1. Ti3HfSi2Ge2 (Pm, no. 6), +1.5% uniaxial strain along [001]: r2SCAN meta-GGA density of states within about 0.2 eV of the Fermi level 0.297 states/eV per atom, energy relative to the unstrained cell 1.757 meV/atom, uniaxial stress, positive in tension 2.383 GPa
2. InCu2Mn6 (Immm, no. 71): HSE06 hybrid DFT (remark: not the ground state; doubtful) density of states within about 0.2 eV of the Fermi level 0.312 states/eV per atom
3. AlPd2Zr (P6_3/mmc, no. 194): AM05 density of states within about 0.2 eV of the Fermi level 0.648 states/eV per atom
4. AlPd3Ag5 (Imm2, no. 44), -2.4% biaxial strain in the (010) plane: r2SCAN meta-GGA density of states within about 0.2 eV of the Fermi level 0.264 states/eV per atom, energy relative to the unstrained cell 8.735 meV/atom, mean in-plane stress, positive in tension -3.610 GPa
5. SrPt2SnGe (P4/nmm): DFT-LDA density of states within about 0.2 eV of the Fermi level 0.466 states/eV per atom
6. In2Hf2C (R-3m, no. 166): MS-B86bl density of states within about 0.2 eV of the Fermi level 0.365 states/eV per atom
7. ZnPt5P (P4/mmm, no. 123), at 10 GPa: revTPSS density of states within about 0.2 eV of the Fermi level 0.424 states/eV per atom
8. Ir2Mo (P6/mmm, no. 191), on the lattice of MoNi2: TPSS density of states within about 0.2 eV of the Fermi level 0.684 states/eV per atom
9. Pt4WTi5 (P4/mmm, no. 123): vdW-DF3-opt2 density of states within about 0.2 eV of the Fermi level 1.077 states/eV per atom
10. PtRh6 (C2/m, no. 12), +1.6% uniaxial strain along [010], other dimensions held: r2SCAN meta-GGA density of states within about 0.2 eV of the Fermi level 1.387 states/eV per atom, energy relative to the unstrained cell 4.760 meV/atom, uniaxial stress, positive in tension 6.589 GPa
11. SnGeS3 (P-31m): rev-vdW-DF2 density of states within about 0.2 eV of the Fermi level 0.454 states/eV per atom
12. Ag2HgSiSe3Te (Cm): WC density of states within about 0.2 eV of the Fermi level 0.064 states/eV per atom
13. ScYSb (I4/mmm, no. 139): r2SCAN+SOC density of states within about 0.2 eV of the Fermi level 1.193 states/eV per atom
14. Ag5Pd4 (Immm, no. 71), -3% biaxial strain in the (100) plane: r2SCAN meta-GGA density of states within about 0.2 eV of the Fermi level 0.343 states/eV per atom, energy relative to the unstrained cell 19.59 meV/atom, mean in-plane stress, positive in tension -6.494 GPa
15. Sc3TiSn2N2 (P3m1), +1.6% biaxial strain in the (0001) plane, other dimensions held: DFT (PBEsol) density of states within about 0.2 eV of the Fermi level 0.408 states/eV per atom, energy relative to the unstrained cell 7.801 meV/atom, mean in-plane stress, positive in tension 4.741 GPa
16. CoAl2 (Fm-3m): r2SCAN meta-GGA density of states within about 0.2 eV of the Fermi level 0.603 states/eV per atom, mean Fermi velocity 5.887 10⁵ m/s, shear modulus (Hill average) 55.64 GPa, Young's modulus (Hill average) 145.6 GPa, elastic constant C11 207.9 GPa, elastic constant C12 86.46 GPa